Computed values

r2SCAN gives V₉Cr₃B₈ [P2/m] a net moment of 0.02 μB/atom.
r2SCAN gives breathing pyrochlore CuInCr₄S₈ a net moment of 0.00 μB/atom.